Calculated properties

When the bimolecular surface reaction of Al(CH3)3Cl and MoO2Cl adsorbates to Al(CH3)2Cl and MoO2(CH3)Cl adsorbates on the (110) face of molybdenum is calculated with harmonic transition-state theory on RPBE//rev-vdW-DF2 (remark: only an estimate, as no saddle converged; further bonds break past the saddle), the log10 of the reverse reaction rate per site in s⁻¹ at unit coverages and 300 °C is 0.4.